Task: estimate the harmonic transition-state theory on rev-vdW-DF2 result for the decomposition of chemisorbed or physisorbed AlH$_2$(CH$_3$) to surface-bound AlH(CH$_3$) and H on Al/Ir-terminated IrAl(110) (remark: this method missed its lab check on barriers; a bond is so stretched that an adsorbate may be little more than its pieces).
Answer: log10 of the forward rate constant in s⁻¹ (200 °C) 12.4, log10 of the forward rate constant in s⁻¹ (300 °C) 12.6, log10 of the forward rate constant in s⁻¹ (400 °C) 12.7 and log10 of the backward rate constant in s⁻¹ (300 °C, per site at unit coverages) 10.1

Q: What does scalar-relativistic r²SCAN give for a neutral Na atom interacting with a neutral Ca atom in vacuum (lowest electronic state found, relative to the separate atoms) (remark: not checked against measurements)?
A: The interaction energy (0.125 Å apart) is 11007.1 eV, the interaction energy (0.15 Å apart) is 8045.0 eV, the interaction energy (0.2 Å apart) is 4653.6 eV, the interaction energy (0.25 Å apart) is 2916.5 eV, the interaction energy (0.3 Å apart) is 1960.2 eV and the interaction energy (0.35 Å apart) is 1399.2 eV.

Task: estimate the r²SCAN+rVV10 result for 1-hexyne adsorbed on amorphous HfO$_2$ with 6.7 OH/nm² (1.19 nm² cell) (remark: one patch of a glass that a learned potential made).
Answer: shortest distance from the molecule's H to the surface's Hf 2.94 Å and net Bader charge of the adsorbed molecule 0.02 e

Task: estimate the RPBE on rescaled rev-vdW-DF2 geometries result for nitrogen in-diffusion at Ir(111) (the most weakly bound atom of an adsorbed layer of 10.3 N atoms/nm² (6 per cell), with the others left on the surface, from its most stable site on the surface to that up to 2.15 Å deep) (remark: not checked against measurements; metastable, as a structure with two adatoms bonded lies lower).
Answer: overall barrier (without zero-point energy) 2.62 eV

Task: estimate the RPBE//r²SCAN+rVV10 result for butylphosphonic acid adsorbed on bare (111) face of copper (1.48 nm² cell) (remark: not checked against measurements).
Answer: molecular adsorption energy (negative if bound) 0.22 eV

Task: estimate the r²SCAN+rVV10 result for SiH2(NHtBu)2 adsorbed on bare cubic TaN(100), distorted (coverage 0.65 per nm², intact) (remark: the thin slab distorts; the surface is metastable, as it has a lower form).
Answer: shortest bond from adsorbate N to surface Ta 2.44 Å, shortest bond from adsorbate H to surface Ta 2.01 Å, shortest bond from adsorbate Si to surface N 1.73 Å, largest change in Si-H bond length on adsorption 0.163 Å, largest change in Si-N bond length on adsorption 0.092 Å and largest change in C-N bond length on adsorption 0.047 Å

Q: What does PBEsol with a finer k-mesh on r²SCAN+rVV10 geometries give for a shorted capacitor of wurtzite Zn0.67Mg0.33O (0001) between Ti-ended TiN(111) electrodes (8 cation planes thick, ordered alloy with zigzag chains of the rarer cation, rock-salt TiN strained to fit the film, single domain) (remark: the same calculation in HSE06 missed its lab check; the electrode is strained by up to 6.1%; an interface reacted; carriers spilled into the film in r2SCAN+rVV10, so barriers and fields reflect a pinned band edge, not the interface)?
A: The electron barrier (interface that the polarization points away from) is -1.28 eV, the electron barrier (interface that the polarization points toward) is 0.03 eV, the hole barrier (interface that the polarization points away from) is 2.87 eV and the hole barrier (interface that the polarization points toward) is 1.56 eV.

Task: estimate the rev-vdW-DF2 result for SiBrCl$_2$* dissociation to SiCl$_2$* + Br* over the hexagonal MoSi$_2$(10$\bar{1}$1) surface with Si termination (remark: this method missed its lab check; the surface itself rearranges).
Answer: activation barrier from the adsorbed reactant 0.10 eV

Q: What does rev-vdW-DF2//r²SCAN+rVV10 give for the reaction Mo(C6H6)2 → C12H11Mo* + H* (by C-H scission) at a full inhibitor layer of butanethiol (bound by BuSH → C4H9S* + ½ H2; 5.9 per nm²) on bare Mo(110) (1.54 nm² cell) (remark: not checked against measurements; from a constrained structure, not a true saddle; the inhibitors move aside, over an unknown barrier)?
A: The activation barrier (from the adsorbed state) is 6.96 eV.

Task: estimate the transition-state theory on optB88-vdW//r²SCAN+rVV10 result for the reaction [C5H4N]* + RuCp2 → C5H5* + [C5H4N]Ru(C5H5)* (RuCp2 = bis(cyclopentadienyl)ruthenium) at a full inhibitor layer of pyridine (bound by pyridine → C5H4N* + ½ H2; 4.5 per nm²) on bare TiN(100) surface (1.78 nm² cell, gas at 10 Pa) (remark: not checked against measurements; from a constrained structure, not a true saddle; the final products' energy is unknown; with estimated vibrations).
Answer: log10 of the net rate per site in s⁻¹, ignoring competing reactions (150 °C) -64.1, log10 of the net rate per site in s⁻¹, ignoring competing reactions (250 °C) -51.8 and log10 of the net rate per site in s⁻¹, ignoring competing reactions (350 °C) -43.4

Q: What does r2SCAN meta-GGA give for W on Zr's site in monoclinic ZrO2 (space group P21/c) (in its lowest form at each charge) (remark: the supercell may bias an open shell's anisotropy; not checked against measurements)?
A: The lowest principal value of the elastic dipole (positive if it expands the crystal) (charge +1, Fermi level at the valence band top) is -10.3 eV, the middle principal value of the elastic dipole (positive if it expands the crystal) (charge +1, Fermi level at the valence band top) is -5.7 eV and the highest principal value of the elastic dipole (positive if it expands the crystal) (charge +1, Fermi level at the valence band top) is -3.2 eV.

Task: estimate the DFT (PBEsol) result for O at the coincidence interface of Mo(110) with O-terminated α-quartz SiO2(0001) (one solute atom per 1.19 nm², matched at 17:6 surface cells, rotated by 4.7°, SiO2 strained by -0.9% and -4.3%) (remark: not checked against measurements; an idealized interface, with no sites tried inside the SiO2; the partner has distorted).
Answer: segregation energy from an interstitial site in bulk Mo (negative if bound) (most stable site) -3.42 eV